Simulation summary

Gd24Ga8O47 (space group Pm, monoclinic) by r²SCAN => bulk elastic modulus 140 GPa
CsAcTi2O6 (space group Pm-3m, cubic) by r2SCAN+rVV10 => formation energy per atom -3.28 eV/atom
Ag11V12O36 (space group C2, monoclinic) by r²SCAN => atomic volume 14.5 Å3/atom
Zr2InCSb (space group R3m, rhombohedral) by r²SCAN => magnetic moment 0.00 μB per atom